Computed values

Q: What does RPBE give for an Ir atom occupying a Ta lattice site (IrTa) in theta-TaN (remark: not checked against measurements)?
A: The V_rel is 1.5 Å³, the formation energy sensitivity to equibiaxial tensile strain in the (001) plane, ∂E_form/∂ε is -45 meV/% and the strain derivative of the defect formation energy under uniaxial tension along [100] is -16 meV/%.

Q: What does transition-state theory on rev-vdW-DF2//r2SCAN+rVV10 give for the reaction CoCp(CO)2 → CoC7H5O2* (in which the surface's Si-N bond parts; CoCp(CO)2 = dicarbonyl(cyclopentadienyl)cobalt) on amorphous Si3N4 film surface with NH2 and NH site densities of 4.3 and 4.3 nm⁻², respectively (in-plane cell area 1.16 nm², pressure of the gas 10 Pa) (remark: this method missed its lab check on sticking probabilities; its edge-sharing tetrahedra may be unusually reactive; one patch of a glass that a learned potential made; the slab has a lower form; with estimated vibrations)?
A: The log10(k/s⁻¹) from the adsorbed state at 250 °C is -2.8.

Task: estimate the DD-PBE0 result for fluorine substituting for oxygen in amorphous InGaZnO4 with a low density of 5.53 g/cm³ (n-type limit (EF at the CBM), ½F2 and ½O2 reservoirs, O site with pre-defect bonds to In of 2.13, 2.16, 2.22 and 2.34 Å) (remark: a learned potential made the glass; not checked against measurements; one site in one model; the ion has left its site, so it's more like an interstitial near a neutral vacancy; includes a lasting rearrangement of the glass).
Answer: E^f (q = -1) -0.94 eV

Q: What does transition-state theory on optB88-vdW//r2SCAN+rVV10 give for the reaction O-H* + MoCl5 → O-MoCl4* + HCl at a full inhibitor layer of (dimethylamino)trimethylsilane (bound by SiMe3(NMe2) + H* → SiC3H9* + C2H7N; 2.5 per nm²) on amorphous Si2N2O surface terminated with 1.7 NH2, 3.4 OH and 3.4 NH groups per nm² (in-plane cell area 1.18 nm², pressure of the gas 10 Pa) (remark: not checked against measurements; its edge-sharing tetrahedra may be unusually reactive; one patch of a glass that a learned potential made; the slab has a lower form; with estimated vibrations)?
A: The lg(r_net / s⁻¹) per site, competing pathways excluded, T = 250 °C is -18.1, the lg(r_net / s⁻¹) per site, competing pathways excluded, T = 400 °C is -14.2 and the lg(r_net / s⁻¹) per site, competing pathways excluded, T = 550 °C is -11.6.

Q: What does r2SCAN-D4//PBE0-D3(BJ) give for the gas-phase reaction AlH2(OEt) → AlH2 + OEt (remark: not checked against measurements)?
A: The bond dissociation enthalpy at 298 K is 452.8 kJ mol⁻¹.

Task: estimate the HSE06 (partly with r2SCAN force constants) + T-matrix and Boltzmann transport result for a Ta atom occupying a Ga lattice site (TaGa) in zinc-blende GaP (F-43m) (1×10^20 uncharged defects per cm³, each with 2 unpaired electrons) (remark: the same calculation in r2SCAN missed its lab check; leaves out scattering by the defect's spin or reorientation; from a small supercell, whose images affect the defect strongly).
Answer: mean defect-induced phonon scattering rate at 0.5 THz 0.032 ns⁻¹, mean defect-induced phonon scattering rate at 1 THz 0.66 ns⁻¹, mean defect-induced phonon scattering rate at 1.5 THz 5.9 ns⁻¹, mean defect-induced phonon scattering rate at 2 THz 78 ns⁻¹ and mean defect-induced phonon scattering rate at 3 THz 67 ns⁻¹

Q: What does PBE0-D3(BJ)/SMD//B3LYP-D4 give for Si-Ge bond breaking by OH⁻(aq) in SiGe modeled as a Si(GeH3)F2-GeH3 cluster (with 3 extra explicit water molecules and 1 M etchant, via an associative route) (remark: this method missed its lab check)?
A: The relative Gibbs energy of the pre-reactive complex (25 °C, separated reactants as zero) is 43.9 kJ mol⁻¹, the Gibbs free energy of the first intermediate (adduct) relative to the separated reactants at 25 °C is -44.5 kJ mol⁻¹, the G_rel(TS2) at 25 °C (Si–Ge bond rupture, isolated reactants = 0) is -19.8 kJ mol⁻¹, the Gibbs energy of the 2nd intermediate with respect to the infinitely separated reactants at 25 °C (bond ruptured, new group attached to the centre) is -36.0 kJ mol⁻¹, the Gibbs free energy change at 25 °C from the isolated reactants to the third transition state (transfer of hydrogen) is -34.9 kJ mol⁻¹ and the relative free energy of the product complex (PC) at 25 °C, with the sum of the isolated reactants set to zero is -125.8 kJ mol⁻¹.

Q: What does ωB97M-V//r2SCAN+rVV10 give for the reaction O-H* + SiH2I2 → O-SiH2I* + HI (first ligand exchange) on α-cristobalite SiO2(101) surface with a single-silanol density of 4.9 nm⁻² (1.63 nm² surface cell) (remark: not checked against measurements)?
A: The binding energy before reaction (negative if bound) is -0.54 eV, the overall reaction energy, from separated reactants to separated products is -0.44 eV, the reaction energy ΔE, separated reactants → separated products, at the most favorable site found is -0.52 eV, the reaction energy from separated reactants to adsorbed products, before desorption is -0.71 eV and the energy required to desorb the gaseous product is 0.27 eV.

Task: estimate the PBEsol on r2SCAN+rVV10 geometries result for a free-standing (-111) film of 5 cation layers cut from monoclinic (P21/c) HfO2 (at +1.5% biaxial strain, bare) (remark: not checked against measurements).
Answer: surface energy (mean of both faces, relative to the equally strained crystal) 1.24 J/m2, formation energy from unstrained monoclinic (P21/c) bulk 365.4 meV per cation, energy of the equally strained parent crystal relative to the unstrained bulk monoclinic (P21/c) phase 19.1 meV per cation and magnitude of the vacuum-level step across the film 0.00 eV

Task: estimate the r2SCAN+rVV10 result for the reaction Al-O + HCl → Al-Cl + H-O of one molecule with one Al-O bond in amorphous Al2O3 (at one 1.77 Å bond picked as typical, with the attacked Al bonded to 5 O, and the leaving O to 3 Al at angles of 130° and 134° to the bond) (remark: this method missed its lab check on reaction energies; a learned potential made the glass; other bonds change too; the search is unsure in glasses with a metal; the molecule falls apart with no barrier; the attacked bond doesn't fully break; counted from a lower form of the glass).
Answer: ΔG_rxn (25 °C, each gas at 1 bar) 2.78 eV, ΔG_rxn (400 °C, each gas at 1 bar) 3.41 eV and ΔG_rxn (900 °C, each gas at 1 bar) 4.24 eV

Task: estimate the B2GP-PLYP-D3(BJ)//ωB97X-D3(BJ) result for the gas-phase dissociative ionization e⁻ + Ti(vinyl)(OMe)3 → Ti(OMe)3 + C2H3⁺ + 2 e⁻ (remark: not checked against measurements).
Answer: thermodynamic threshold energy at 0 K 11.45 eV

Q: What does PBE0-D3(BJ)//ωB97X-D3(BJ) give for the gas-phase ion-pair formation e⁻ + HfEtCl → HfEt⁺ (rearranged) + Cl⁻ + e⁻ (remark: not checked against measurements; the spin-orbit correction may lower a closed shell slightly too much)?
A: The thermodynamic threshold energy at 0 K is 7.87 eV.